Computed values

compound	symmetry	case	method	remark	result
F loss from RuF₄* to give RuF₃* and F* on the Al-terminated (100) facet of RuAl already carrying 7.4 C adatoms per nm²	-	in-plane cell area 1.07 nm²	harmonic transition-state theory on optB88-vdW//rev-vdW-DF2	the same calculation in rev-vdW-DF2 missed its lab check on clean surfaces' barriers; the surface itself rearranges; the layer rearranges into a lower form than its reference; the layer has a lower arrangement that the search missed; the search may have missed a lower arrangement of the layer; may be too fast, as any rise to the separated fragments isn't counted; further bonds break past the saddle	log10 of the reverse rate coefficient in s⁻¹ per surface site at 300 °C, for unit coverages of the reacting species 8.1
Nb(110) with 3.3 F/nm² on the terrace	-	etch step *NbOF + *F → NbOF2(g) (the Nb is an adatom, and takes F from the terrace), surface area of 1.23 nm² per cell	rev-vdW-DF2//r²SCAN+rVV10	not checked against measurements; a higher saddle may lie on the way; the open-shell product is less sure	overall barrier height with desorption, max(Ej − Ei) for state j after state i 4.41 eV
N,N'-dimethylacetamidinate on CoSi(100) with mixed Co–Si termination	-	1.56 nm² cell, Me-amd: N,N'-dimethylacetamidinate	r²SCAN+rVV10//rev-vdW-DF2	not checked against measurements; the slab's lower magnetic state isn't used	mean formation energy per adsorbate at 0.6 per nm², referenced to CH₄(g), NH₃(g) and H₂(g) 2.79 eV; mean formation energy per adsorbate at 1.3 per nm², referenced to CH₄(g), NH₃(g) and H₂(g) 2.82 eV; mean formation energy per adsorbate at 1.9 per nm², referenced to CH₄(g), NH₃(g) and H₂(g) 2.85 eV; mean formation energy per adsorbate at 2.6 per nm², referenced to CH₄(g), NH₃(g) and H₂(g) 2.87 eV; mean formation energy per adsorbate at 3.2 per nm², referenced to CH₄(g), NH₃(g) and H₂(g) 3.14 eV; mean formation energy per adsorbate at 3.8 per nm², referenced to CH₄(g), NH₃(g) and H₂(g) 3.28 eV
diffusion of the As interstitial or interstitialcy along the Σ19 (331)[1-10] symmetric tilt grain boundary in diamond-cubic Si	-	charge 0	HSE06 hybrid DFT	not checked against measurements	migration barrier along [11̄0] 0.73 eV
glassy Ga₂O₃	-	Ga atom (neighbours O at 1.90, 1.93, 1.94, 1.98 and 2.01 Å; nearest metal Ga at 2.81 Å; 5.56 Å from the defect) at interstitial H (charge 0; as a hydroxyl; nearest metals Ga at 2.4 Å, Ga at 2.6 Å, Ga at 2.6 Å, Ga at 3.2 Å and Ga at 3.2 Å)	LAK on r²SCAN geometries	a learned potential made the glass; this form is never the stable one in HSE06	s-orbital spin population in the atom's PAW sphere 0.004 electrons; p contribution to the atom's net spin in its projector augmented-wave (PAW) sphere 0.002 electrons; d-projected spin population within the atomic PAW sphere 0.001 electrons
HfSi₂	Cmcm, no. 63	V_HfV_Si	r2SCAN meta-GGA	this method missed its lab check on diffusion in compounds	effective formation energy at 300 °C and exact stoichiometry 1.62 eV
w-Al₀.₇₅Sc₀.₂₅N with 6.25% Hf and 2.08% compensating vacancies on the cation sublattice	-	fully relaxed, single Al₃₂Sc₁₂Hf₃N₄₈ SQS	HSE06 hybrid DFT	the same calculation in r2SCAN+rVV10 missed its lab check	ε∞ (E ⊥ c) 4.76; electronic dielectric constant along [0001] 5.02
Rh	Fm3̄m, no. 225	Nb solute–vacancy exchange jump into a neighboring Rh site, hop length 2.69 Å, hop vector (0, 0.5, 0.5) in units of the lattice vectors a, b, c	LAK + a wind-force scattering model	the same calculation in r2SCAN missed its lab check; its sign is often wrong in transition metals	electron-wind coefficient K = Z*_wind ρ for current along the jump (negative for a push along the electron flow) 93 uOhm cm
α-quartz SiO₂	-	substitutional phosphorus on the silicon site next to a native oxygen interstitial (P(Si)–Oᵢ), charge state +1	r2SCAN meta-GGA	such values missed their lab check	initial-state shift in O 1s core-electron binding energy (ΔCEBE) from its perfect-crystal value, for a single atom 0.8 Å from the defect center 3.91 eV; initial-state ΔEB(O 1s), defective minus perfect crystal, for a single atom 1.8 Å from the defect centre (lower signed value of 2 site types there) 2.57 eV; O 1s BE shift vs. defect-free bulk in the initial-state approximation (single atom 1.8 Å from the defect centre, higher-valued of 2 environments at this distance) 2.96 eV; initial-state shift in O 1s core-electron binding energy (ΔCEBE) from its perfect-crystal value, for a single atom 1.9 Å from the defect center 2.60 eV; initial-state shift in O 1s core-electron binding energy (ΔCEBE) from its perfect-crystal value, for a single atom 2.0 Å from the defect center 2.59 eV; O 1s ΔBE (initial state, defective minus perfect crystal, 2-atom average at 3.3 Å from the defect center) 0.99 eV
HfZrO₄	P2₁, no. 4	substitutional antimony on the hafnium site (Sb(Hf)), ordered phase of the alloy	r²SCAN with HSE06 band edges	such peaks were too low in GaN; this method missed its lab check on levels	PL peak position for radiative hole capture by the -1 charge state 1.95 eV
polar orthorhombic (Pca21) HfO₂ with Y on 3.12% of the cation sites and Nb on 3.12% of the cation sites	-	fully relaxed, single Hf₃₀YNbO₆₄ SQS	HSE06 on r²SCAN+rVV10 geometries	not checked against measurements	calculated VBM–CBM gap (counting any defect levels) 4.64 eV
the reaction MoN(CO)* → MoN* + CO* on Mo/N-terminated β-Mo2N(001)	-	-	optB88-vdW//rev-vdW-DF2	the same calculation in rev-vdW-DF2 missed its lab check; the saddle is mainly another motion than the bond's breaking	activation energy from the adsorbed reactant 0.24 eV